With r²SCAN+rVV10, we obtain for Ga₃AsSeS₂ (space group Cm) an average distance from the Ga site to its 2 nearest neighbors of 2.690 Å.